PBEsol run on titanium impurity diffusion along the Σ7 [-111](321) STGB of FCC iridium (remark: the same calculation in r2SCAN missed its lab check) finished: segregation energy from its most stable site in bulk Ir (negative if bound) = -0.04 eV